MACE-MPA-0 (machine-learned potential) gives SbAsTa2O8 (#34) a V/N of 14.1 Å3/atom. PBE gives intermetallic Ru4Ir (#164) an a-axis lattice constant of 2.728 Å and a lattice parameter c of 21.59 Å.